{"compound": "Rh2Sn", "space_group": "Pnma", "system": "(110) surface, 10.0 Å film", "method": "r²SCAN", "N(E) within ~0.2 eV of EF [states/eV per atom]": 0.822}
{"compound": "monoclinic TaMo2S3Se3", "space_group": "Cm", "method": "r²SCAN+D3(BJ)", "N(E) within ~0.2 eV of EF [states/eV per atom]": 0.320}
{"compound": "trigonal Eu2O2S", "space_group": "P-3m1", "method": "PBEsol+SOC", "N(E) within ~0.2 eV of EF [states/eV per atom]": 1.832, "highest spin moment of any atom [Bohr magnetons]": 6.028, "largest single-atom μ_orb (magnitude) [Bohr magnetons]": 0.960}
{"compound": "hexagonal platinum ditelluride (PtTe2)", "space_group": "P63mc", "system": "freestanding sheet, 4-layer stack", "method": "r²SCAN+rVV10", "N(E) within ~0.2 eV of EF [states/eV per atom]": 0.280}
{"compound": "orthorhombic Ta2Ni5 (110)", "space_group": "Ibam", "system": "film thickness 11.0 Å", "method": "MS0", "N(E) within ~0.2 eV of EF [states/eV per atom]": 0.693}
{"compound": "cubic Mn2FeAs (110)", "space_group": "F-43m", "system": "film thickness 4.0 Å", "method": "HISS", "N(E) within ~0.2 eV of EF [states/eV per atom]": 0.289, "spin polarisation of the electronic states near the Fermi level [%]": -40.64, "highest spin moment of any atom [Bohr magnetons]": 4.284}
{"compound": "tetragonal MgPd5Ag4 (101)", "space_group": "P4/mmm", "system": "film thickness 12.3 Å", "method": "rMS-RPBEl", "N(E) within ~0.2 eV of EF [states/eV per atom]": 0.376}
{"compound": "orthorhombic YNiGa (010)", "space_group": "Pnma", "system": "film thickness 6.4 Å", "method": "HSE12", "N(E) within ~0.2 eV of EF [states/eV per atom]": 0.592}
{"compound": "orthorhombic CoNiAs (010)", "space_group": "Pnma", "system": "film thickness 3.5 Å", "method": "r²SCAN", "N(E) within ~0.2 eV of EF [states/eV per atom]": 0.790, "spin polarisation of the electronic states near the Fermi level [%]": -17.54, "highest spin moment of any atom [Bohr magnetons]": 1.780}
{"compound": "tetragonal SrRuIrGa2 (100)", "space_group": "I-4m2", "system": "film thickness 10.6 Å", "method": "MS1", "N(E) within ~0.2 eV of EF [states/eV per atom]": 0.667}
{"compound": "Ba3Ag2Sn2", "system": "(001)-oriented film, ~8 Å thick, indexed on the ordered crystal's axes, outermost Sn replaced by Si", "method": "HSEsol", "N(E) within ~0.2 eV of EF [states/eV per atom]": 0.478}
{"compound": "tetragonal Co5CuGa4 (110)", "space_group": "P4/mmm", "system": "film thickness 8.0 Å", "method": "HSE", "N(E) within ~0.2 eV of EF [states/eV per atom]": 0.157, "spin polarisation of the electronic states near the Fermi level [%]": 53.82, "highest spin moment of any atom [Bohr magnetons]": 1.970}
{"compound": "hexagonal BaCa3Pd", "space_group": "P63/mmc", "method": "HSE", "remark": "doubtful", "N(E) within ~0.2 eV of EF [states/eV per atom]": 0.703}
{"compound": "monoclinic Pt5Cu7 (010)", "space_group": "C2/m", "system": "film thickness 12.1 Å", "method": "HSE", "N(E) within ~0.2 eV of EF [states/eV per atom]": 0.334}
{"compound": "L12 Pt3Sn (111)", "space_group": "Pm-3m", "system": "film thickness 11.6 Å", "method": "r²SCAN+SOC", "N(E) within ~0.2 eV of EF [states/eV per atom]": 0.672}
{"compound": "monoclinic PdZrMoSe6", "space_group": "Cm", "method": "r²SCAN+D3(BJ)", "N(E) within ~0.2 eV of EF [states/eV per atom]": 0.230}
{"compound": "trigonal PtCu4Ga", "space_group": "P-3m1", "method": "optB88-vdW", "N(E) within ~0.2 eV of EF [states/eV per atom]": 0.320}
{"compound": "cubic CrRuIrGa", "space_group": "F-43m", "method": "BEEF-vdW", "remark": "not the ground state", "N(E) within ~0.2 eV of EF [states/eV per atom]": 0.183, "average electron speed at the Fermi level [10⁵ m/s]": 2.056, "spin polarisation of the electronic states near the Fermi level [%]": 75.80, "highest spin moment of any atom [Bohr magnetons]": 2.130}
{"compound": "Ta3Al", "system": "(010)-oriented film, ~10 Å thick, indexed on the ordered crystal's axes, outermost Al replaced by In", "method": "HSE12", "N(E) within ~0.2 eV of EF [states/eV per atom]": 0.625}
{"compound": "trigonal Ni3Cu2Al (0001)", "space_group": "P-3m1", "system": "film thickness 6.2 Å", "method": "r²SCAN", "remark": "doubtful", "N(E) within ~0.2 eV of EF [states/eV per atom]": 1.047}
{"compound": "monoclinic Cr4Fe", "space_group": "C2/m", "method": "r²SCAN", "N(E) within ~0.2 eV of EF [states/eV per atom]": 0.647, "spin polarisation of the electronic states near the Fermi level [%]": 22.67, "highest spin moment of any atom [Bohr magnetons]": 2.527}
{"compound": "MgTi5", "space_group": "P-6m2", "system": "(11-20) surface, 4.4 Å film", "method": "r²SCAN+rVV10", "N(E) within ~0.2 eV of EF [states/eV per atom]": 1.395}
{"compound": "Ta4Nb3", "space_group": "R-3m", "method": "GGA-PBEsol", "N(E) within ~0.2 eV of EF [states/eV per atom]": 1.365, "polycrystalline shear modulus in the Voigt-Reuss-Hill approximation [GPa]": 55.83, "Hill-averaged Young's modulus [GPa]": 153.0, "elastic tensor component C11 [GPa]": 268.9, "elastic tensor component C12 [GPa]": 157.7, "elastic tensor component C13 [GPa]": 163.9}
{"compound": "hexagonal BaCu2Al (10-10)", "space_group": "P63/mmc", "system": "film thickness 3.7 Å", "method": "optPBE-vdW", "remark": "doubtful", "N(E) within ~0.2 eV of EF [states/eV per atom]": 0.777}